Simulation summary

formula & space group & theory & E_f [eV atom⁻¹] \\
\hline
intermetallic Co3IrPt4 & Pmma, orthorhombic & r2SCAN & -0.07 \\